DFT results

Compound; System; Theory; Remark; Result
atomic O adsorbed on Si/Ti-terminated C54-TiSi2(131) (axes a < b < c); -; rev-vdW-DF2; this method missed its lab check; formation energy relative to H₂O(g) and H₂(g) -1.90 eV
Pt(CH₂CCH₂) on the (111) surface of platinum; -; optB88-vdW//rev-vdW-DF2; the same calculation in rev-vdW-DF2 missed its lab check; ΔEf (vs. Pt(s), CH₄(g), H₂(g)) 3.17 eV
Cu(CH3N(CH3)CH2C(CH3)O) adsorbed on Al/Cu-terminated θ-CuAl2(101); -; rev-vdW-DF2; this method missed its lab check; formation energy with Cu(s), CH₄(g), H₂O(g), NH₃(g) and H₂(g) as reference species 3.60 eV
F on O's site in amorphous Ga-Zn oxide (Ga:Zn = 1:1); mean over sites, Fermi level at the conduction band minimum, against ½F2 and ½O2; HISS; "a learned potential made the glass; not checked against measurements"; formation energy at charge +1 0.33 eV
interstitial H near the interface of GeO2 on Ge(110); 5.6 Å into the amorphous GeO2 from interface 2, bonded to 1 O at charge +1, bonded to 1 O at charge -1, Fermi level at the VBM of Ge, against H2 molecules; HISS; "one site in one model; not checked against measurements"; formation energy of the defect with charge q = +1 -0.09 eV
chemisorbed H atom on cyclopentadienyl-modified Ir(111) (1.2 ligands/nm²); slab area 1.61 × 10⁻¹⁴ cm² per cell; RPBE//rev-vdW-DF2; the same calculation in rev-vdW-DF2 missed its lab check on clean surfaces; formation energy referenced to gas-phase H₂ -0.35 eV
interstitial hydrogen near the SiO₂-on-Si₀.₅Ge₀.₅(001) interface, Si₀.₅Ge₀.₅ strained to Si; 0.9 Å into the amorphous SiO2 from interface 2, bonded to 1 O at charge +1, bonded to 1 Si at charge -1, Fermi level at the VBM of Si0.5Ge0.5, against H2 molecules; r2SCAN meta-GGA; "one site in one model; its rebonding leaves an atom further out short of a bond; not checked against measurements"; formation energy of the defect with charge q = 0 1.16 eV
an O vacancy holding one H in amorphous SnO2; mean over sites, Fermi level at the conduction band minimum, against ½O2 and ½H2; HSE06 (relaxed in HSE06); "a learned potential made the glass; not checked against measurements; some of its traps are shallow in r2SCAN, and may ionise in a larger cell; at some sites another trap is over 1 eV lower"; formation energy at charge -1 4.16 eV
water molecule added to amorphous gallium–zinc oxide (Ga:Zn = 2:1), either intact or as two hydroxyl groups; mean over sites next to voids, EF = E_CBM, referenced to gas-phase water; HSE06 hybrid DFT; "a learned potential made the glass; not checked against measurements, and a related check on crystals missed; without dispersion"; "E_f for the hydroxyl-pair configuration, charge 0 -0.72 eV; ΔHf, charge 0, as an intact molecule -0.49 eV"
interstitial hydrogen near the SiO₂-on-Si₀.₇₅Ge₀.₂₅(110) interface, Si₀.₇₅Ge₀.₂₅ strained to Si; 1.3 Å into the amorphous SiO2 from interface 1, bonded to 1 O at charge +1, bonded to 1 Si at charge -1, Fermi level at the VBM of Si0.75Ge0.25, against H2 molecules; r2SCAN meta-GGA; "one site in one model; not checked against measurements"; formation energy of the defect with charge q = +1 0.96 eV
interstitial H near the interface of amorphous Al2O3 on ZnO(11-20); 2.3 Å into the ZnO from interface 1, bonded to 1 O at charge +1, bonded to 2 Zn at charge -1, Fermi level at the VBM of ZnO, against H2 molecules; HISS; "one site in one model; not checked against measurements"; "formation energy of the defect with charge q = +1 -3.23 eV; formation energy of the defect with charge q = 0 2.73 eV; formation energy of the defect with charge q = -1 4.75 eV"
near-interface Sn_In in an a-Al₂O₃/a-In₃GaZn₂O₈ stack; 2.4 Å into the amorphous In3GaZn2O8 from interface 1, at a site bonded to 5 O, Fermi level at the VBM of amorphous In3GaZn2O8, against grey Sn and tetragonal In; HISS; "one site in one model; a hybrid's energy for a metal is a doubtful reference; not checked against measurements"; formation energy of the defect with charge q = +1 -2.67 eV
H interstitial near the Si(001) interface with Al₂O₃; 0.5 Å into the amorphous Al2O3 from interface 1, the upper (001) face of Si against Al2O3, bonded to 1 O at charge +1, bonded to 1 Al at charge -1, Fermi level at the VBM of Si, against H2 molecules; HSE06 hybrid DFT; "one site in one model; its rebonding leaves an atom further out short of a bond; not checked against measurements"; formation energy of the defect with charge q = 0 0.74 eV
near-interface N_O in an a-Al₂O₃/a-InGaZnO₄ stack; 5.2 Å into the amorphous Al2O3 from interface 2, at a site bonded to 3 Al, Fermi level at the VBM of amorphous InGaZnO4, against N2 molecules and O2 molecules; HSE06 hybrid DFT; "one site in one model; includes a wider rearrangement of the stack; not converged with the cell's size; not checked against measurements"; "formation energy of the defect with charge q = +2 1.31 eV; formation energy of the defect with charge q = +1 3.50 eV"
Al(N(CH3)2)(EtCp) adsorbed on Al-terminated Ni2Al3(10-11); -; r2SCAN+rVV10//rev-vdW-DF2; the same calculation in rev-vdW-DF2 missed its lab check; formation energy taking Al(s), CH₄(g), NH₃(g) and H₂(g) as the reference states 7.42 eV
interstitially incorporated H close to where the SiO₂ film meets the 4H-SiC(11̄00) substrate; 1.8 Å into the 4H-SiC from interface 2, bonded to 1 Si at charge +1, bonded to 1 Si at charge -1, Fermi level at the VBM of 4H-SiC, against H2 molecules; HSE06 hybrid DFT; "one site in one model; includes a wider rearrangement of the stack; involves a charge that breaks a bond of the interface's own; the defect moves or rebonds away from this site; not checked against measurements"; "formation energy of the defect with charge q = 0 1.27 eV; formation energy of the defect with charge q = -1 3.30 eV"
SiH2I adsorbed on Si-terminated PtSi(011) (axes b < a < c) precovered with 3.8 CH3 per nm²; slab area 1.58 × 10⁻¹⁴ cm² per cell; r2SCAN+rVV10//rev-vdW-DF2; the same calculation in rev-vdW-DF2 missed its lab check on clean surfaces; "formation energy relative to SiH₄(g), HI(g) and H₂(g) -1.96 eV; coverage-induced change in adsorption energy from the clean surface (positive if weaker) 0.03 eV"
HfH(cyclo[CCHCHCHCH])Cl adsorbed on Hf/N-terminated HfN(100); -; optB88-vdW//rev-vdW-DF2; the same calculation in rev-vdW-DF2 missed its lab check; formation energy taking Hf(s), CH₄(g), HCl(g) and H₂(g) as the reference states 0.70 eV
cyclo[C(CH₃)(Si)CHCHCHCH] on Si-terminated ZrSi₂(021) (c < a < b); -; RPBE//rev-vdW-DF2; the same calculation in rev-vdW-DF2 missed its lab check; formation energy relative to CH₄(g), SiH₄(g) and H₂(g) 6.98 eV
CH₂* on Mo(110) at an acac precoverage of 2.3 nm⁻²; 1.75 nm² cell, acac: acetylacetonate; RPBE//rev-vdW-DF2; "the same calculation in rev-vdW-DF2 missed its lab check on clean surfaces; the layer rearranges into a lower form than its reference"; formation energy relative to CH₄(g) and H₂(g) 1.03 eV
CH₃CO(ads) on O-precovered Rh(111) with an O areal density of 11.9 × 10^14 cm⁻²; slab area 1.01 × 10⁻¹⁴ cm² per cell; rev-vdW-DF2; this method missed its lab check on clean surfaces; "formation energy relative to CH₄(g), H₂O(g) and H₂(g) 2.22 eV; coverage-induced change in adsorption energy from the clean surface (positive if weaker) 0.80 eV"
CH3CH2O adsorbed on Ru(0001) precovered with 2.9 PF3 per nm²; 1.02 nm² cell; r2SCAN+rVV10//rev-vdW-DF2; the same calculation in rev-vdW-DF2 missed its lab check on clean surfaces; "formation energy relative to CH₄(g), H₂O(g) and H₂(g) 0.68 eV; coverage-induced change in adsorption energy from the clean surface (positive if weaker) -0.04 eV"
near-interface Si_Hf in an a-HfO₂/a-In₃GaZn₂O₈ stack; 0.2 Å into the amorphous In3GaZn2O8 from interface 1, at a site bonded to 6 O, Fermi level at the VBM of amorphous In3GaZn2O8, against Si and hcp Hf; HSE06 hybrid DFT; "one site in one model; not converged with the cell's size; a hybrid's energy for a metal is a doubtful reference; not checked against measurements"; formation energy of the defect with charge q = +2 0.68 eV
CH₃C(CH₃)NCCHN adsorbate on the Co/Si-terminated CoSi₂(110) facet; -; rev-vdW-DF2; this method missed its lab check; formation energy relative to CH₄(g), NH₃(g) and H₂(g) 4.86 eV
an O vacancy near the interface of amorphous La2O3 on amorphous SiO2; 6.1 Å into the amorphous La2O3 from interface 1, at a site bonded to 4 La, Fermi level at the VBM of amorphous La2O3, against O2 molecules; r2SCAN meta-GGA; "one site in one model; includes a wider rearrangement of the stack; not checked against measurements"; formation energy of the defect with charge q = -1 9.34 eV
interstitial O in amorphous In-Ga-Zn-O with an In:Ga:Zn atomic ratio of 4:1:1; at a site where it rests at charge 0 as a peroxide ion, with O bonded to In at 2.32 Å, In at 2.35 Å, Zn at 2.49 Å, and O bonded to In at 2.24 Å, In at 2.27 Å, In at 2.62 Å, Fermi level at the conduction band minimum, against ½O2; HSE06 hybrid DFT; "a learned potential made the glass; not checked against measurements, and a related check on crystals missed; one site in one model; includes a lasting rearrangement of the glass"; formation energy at charge -2 -0.76 eV
Ru(acac)(CO) adsorbed on Al/Ru-terminated RuAl(110); acac: acetylacetonate; r2SCAN+rVV10//rev-vdW-DF2; "the same calculation in rev-vdW-DF2 missed its lab check; the slab's lower magnetic state isn't used"; formation energy taking Ru(s), CH₄(g), H₂O(g) and H₂(g) as the reference states 6.07 eV
O_i near the a-HfO₂/a-In₂O₃ interface; 2.9 Å into the amorphous In2O3 from interface 2, bonded to 1 Hf + 2 In at charge +1, bonded to 4 In at charge -2, Fermi level at the VBM of amorphous In2O3, against O2 molecules; r2SCAN meta-GGA; "one site in one model; the defect moves or rebonds away from this site; a charge may be bound only by the small cell; not checked against measurements"; formation energy of the defect with charge q = +1 0.08 eV
V_O near the Al₂O₃/In₀.₅Ga₀.₅As(001) interface (As-terminated In₀.₅Ga₀.₅As); 3.6 Å into the amorphous Al2O3 from interface 2, the lower As-terminated (001) face of In0.5Ga0.5As against Al2O3, at a site bonded to 3 Al, Fermi level at the VBM of In0.5Ga0.5As, against O2 molecules; HISS; "one site in one model; includes a wider rearrangement of the stack; not converged with the cell's size; not checked against measurements"; formation energy of the defect with charge q = 0 6.93 eV
O interstitial in amorphous Ga-Zn-O (Ga:Zn = 1:2); where the defect of charge 0 is a peroxide species, first O coordinated to Ga at 1.86 Å and Zn at 2.09 Å, second to Zn at 1.91 and 2.12 Å, EF at the bottom of the conduction band, with respect to 1/2 O₂; HSE06 (relaxed in HSE06); "a learned potential made the glass; not checked against measurements, and a related check on crystals missed; one site in one model"; "formation energy at charge 0 1.19 eV; formation energy at charge -2 -1.58 eV"
Ni(PF₃) on Ni-terminated δ-Ni₂Si(100) (b < a < c setting) with 15.3 Si nm⁻² preadsorbed; slab area 1.05 × 10⁻¹⁴ cm² per cell; rev-vdW-DF2; this method missed its lab check on clean surfaces; "formation energy taking Ni(s), HF(g), PH₃(g) and H₂(g) as the reference states -2.98 eV; coverage-induced change in adsorption energy from the clean surface (positive if weaker) 0.00 eV"
Co(CH3N(CH2)CH2CH2N(CH3)CH3) adsorbed on Al/Co-terminated CoAl(110) precovered with 4.4 AlCl per nm²; 0.91 nm² cell; optB88-vdW//rev-vdW-DF2; the same calculation in rev-vdW-DF2 missed its lab check on clean surfaces; "formation energy taking Co(s), CH₄(g), NH₃(g) and H₂(g) as the reference states 4.93 eV; coverage-induced change in adsorption energy from the clean surface (positive if weaker) -0.21 eV"